Simulation summary

The band of the rock of AsH2 bonded to Ge (one mode per cell) at the reacting site after the step AsH3(g) → AsH2* + H* (at the two atoms of one dimer (bare Ge and bare Ge)) on clean Ge(001)-(2×1) surface (supercell cross-section 2.6 nm²) was studied in r²SCAN+rVV10 (remark: the product may have lower forms), where its harmonic frequency equals 615 cm^-1 and its harmonic frequency ω of the deuterated analog (D for H) equals 440 cm^-1.
Within HSE06 at r²SCAN's lattice, a H_{i}-Li_{Mg} pair in MgO (magnesium monoxide) in Fm-3m, #225 (charge 0, Cs symmetry, local vibrational mode: the highest of 2, mainly a stretch of O-H) (remark: rough, as the stretch pulls hard on its neighbours) is found to have a harmonic vibrational frequency of 3604 cm^-1.
The band of the bend of CH bonded to two C and Ru (mixed with the C-C stretch of CH bonded to two C and Ru; the 2nd highest in wavenumber of 7 such; 2 modes per cell) at the reacting site after the step RuCp2 → Ru(C5H5)* + C5H5* on bare Ru(0001) (1.0 nm² cell) was studied in PBEsol (remark: such values missed their lab check in r2SCAN+rVV10; the product may have lower forms), where its intensity-weighted band centre (harmonic) equals 1316 cm^-1.
Within r2SCAN, Al on La's site next to N on O's site in hexagonal La2O3 in P-3m1 (charge +2, at a 4-fold site of O, C1 symmetry, local vibrational mode: the 5th highest of 5, shared by the defect's Al and N) (remark: its lab check passed, but had no case like this) is found to have a harmonic vibrational frequency of 606 cm^-1, a harmonic vibrational frequency with the defect's ¹⁴N replaced by ¹⁵N of 595 cm^-1 and a harmonic LVM frequency with one ¹⁶O located 1.78 Å from the defect Al replaced by ¹⁸O of 602 cm^-1.
Within PBEsol, the band of the bend of OH bonded to two Hf (the higher in wavenumber of 2 such; 3 modes per cell) at the reacting site before the step O-H* + TiCl4 → O-TiCl3* + HCl on hydroxylated m-HfO2(-111) surface (OH coverage: 2.3 nm⁻² terminal, 2.3 nm⁻² bridging) (supercell cross-section 1.3 nm²) (remark: such values missed their lab check in r2SCAN+rVV10) is found to have an intensity-weighted band centre (harmonic) of 1136 cm^-1.
P_{Ga} in zinc-blende gallium monophosphide in F-43m, #216 (charge 0, C3v symmetry, local vibrational mode: the highest of 3, 2-fold degenerate) was studied in PBEsol at r²SCAN's lattice, where its harmonic wavenumber for a supercell of 64 lattice sites with single-k-point sampling equals 442 cm^-1.
The band of the torsion of OH bonded to Ga (one mode per cell) at the reacting site before the step O-H* + SiMe3(NMe2) → O-SiMe3* + HNMe2 on amorphous InGaZnO4 surface carrying 6.9 × 10¹⁴ OH/cm² (supercell cross-section 1.2 nm²) was studied in r²SCAN+rVV10 (remark: such values missed their lab check in r2SCAN+rVV10; one small patch, and a learned potential made the glass), where its harmonic frequency equals 522 cm^-1 and its harmonic frequency ω of the deuterated analog (D for H) equals 381 cm^-1.
The band of the umbrella of CH3 bonded to C (mixed with the wag of CH2 bonded to C and N; 2 modes per cell) at the reacting site before the step (O)2Hf(NEtMe)2* + H2O → (O)2Hf(NEtMe)(OH)* + HNEtMe (earlier: Hf(NEtMe)4 binds at O-H and loses NEtMe as HNEtMe, then the grafted group loses NEtMe as HNEtMe to another O-H) on amorphous SiO2 surface carrying 4.1 × 10¹⁴ OH/cm² (supercell cross-section 1.5 nm²) was studied in r²SCAN+rVV10 (remark: such values missed their lab check in r2SCAN+rVV10; one small patch, and a learned potential made the glass), where its intensity-weighted band centre (harmonic) equals 1389 cm^-1.